Computed values

| formula | symmetry | case | theory | remark | result |
|---|---|---|---|---|---|
| Sc3TcGa2 | Cmmm, #65 | - | r²SCAN | - | atomic volume 18.1 Å³/atom |
| HgCd2S3 | Cc, #9 | - | derived from a search for surface states (r2SCAN+rVV10) | may differ on a face or cut of like energy | surface-to-bulk band gap ratio (semilocal DFT) 92 % |
| IrPSe | P213 | - | derived from HSE06, and from the study of doping limits (r2SCAN, against HSE06's band edges) | - | width of the Fermi-level window between the doping limits 1.80 eV |
| HgC4N2H14Br4 | P21/c, #14 | - | G0W0@r2SCAN | - | computed Eg^G₀W₀ 3.46 eV |
| Be2Sn2As3P | C2, #5 | - | HSE | - | atomic volume 21.5 Å³/atom |
| Mg7Pd2Ga2 | C2/m | (221) surface | r²SCAN | - | electron work function 3.80 eV |
| TcFe12 | R-3, #148 | - | r²SCAN | - | formation energy 0.02 eV atom⁻¹ |
| Y2Se | Cmcm, #63 | - | r2SCAN+rVV10 | - | density 5.15 g/cm3; E_compound − E_competing phases 13 meV/atom; cohesive energy of the solid 5.14 eV atom⁻¹; D(EF) 0.67 per eV per atom |
| ThIrGa | P-62m, #189 | (21-31) slab | r²SCAN | - | surface energy 1.48 J/m^2 |
| Ba2SrIn2O6 | I4/mmm, #139 | - | r²SCAN | - | density 6.26 g/cm3; E_compound − E_competing phases -1 meV/atom; cohesive energy of the solid 4.97 eV atom⁻¹ |
| Nd3Ru2B2N3 | I4/mmm, #139 | - | r²SCAN | - | density 8.16 g/cm3; E_compound − E_competing phases -4 meV/atom; D(EF) 0.36 per eV per atom |
| Ta4NiB | P4/nbm, #125 | (310) slab, treated as non-magnetic | r²SCAN | - | electron work function 4.05 eV |